Simulation summary

MACE-MPA-0 (machine-learned potential) gives monoclinic Co2Ni2GeSi3 [Pm] a bulk modulus B0 of 174 GPa.